DFT results

r²SCAN+U run on BaYMn₂O₅ [P4/nmm, No. 129] finished: interband threshold energy E_ib = 0.77 eV, solar absorptance of an opaque sample = 80 %, fraction of daylight transmitted by a 10-nm-thick film = 89 %, hyperbolic window width = 0.01 eV, mean imaginary part of the interband dielectric function from 800 to 2500 nm = 4.5